First-principles data

Task: estimate the vdW-DF2 result for hydrogen adatom on the clean TaC (100) surface (θ = 0.78 nm⁻²).
Answer: shortest bond from adsorbate H to surface Ta 1.82 Å